Computed values

Formula & System & Theory & Remark & Result \\
\hline
InGaZnO$_4$ (amorphous, OH coverage 6.9 nm⁻²) & reaction O-H* + InCl3 → O-InCl2* + HCl (first ligand exchange), 1.16 nm² cell & transition-state theory on rev-vdW-DF2//r2SCAN+rVV10 & r2SCAN+rVV10 missed its lab check on barriers; a lower path may exist; one patch of a glass that a learned potential made; the products lie above the transition state & log10 of the first-order rate constant in s⁻¹ for barrier crossing from the adsorbed state at 100 °C -1.2; log10 of the first-order rate constant in s⁻¹ for barrier crossing from the adsorbed state at 200 °C 1.9; log10 of the first-order rate constant in s⁻¹ for barrier crossing from the adsorbed state at 300 °C 4.0; log10 of the first-order rate constant in s⁻¹ for barrier crossing from the adsorbed state at 400 °C 5.4 \\
Ge-terminated Si(001)-(2×1), clean apart from the reaction site, with Ge as the top atomic layer & reaction BH* → B* + H* (decomposition of an adsorbed fragment; the group's H moves to a surface Ge atom that is three or more bonds from its site) bridging neighbouring atoms of two dimers in one row (Ge and Ge), 2.36 nm² cell & transition-state theory on HSE06-D3(BJ)//r2SCAN+rVV10 & r2SCAN+rVV10 missed its lab check on barriers; a lower path may exist; a spin crossing wasn't calculated; a state with two lone dangling bonds may have a lower, spin-polarized form; the reference surface relaxed to a lower form; the surface rearranged as it relaxed & common logarithm of the reaction rate constant over the barrier (s⁻¹) at T = 400 °C -6.9; common logarithm of the reaction rate constant over the barrier (s⁻¹) at T = 600 °C -2.2; common logarithm of the reaction rate constant over the barrier (s⁻¹) at T = 800 °C 0.8; common logarithm of the reaction rate constant over the barrier (s⁻¹) at T = 1000 °C 2.8 \\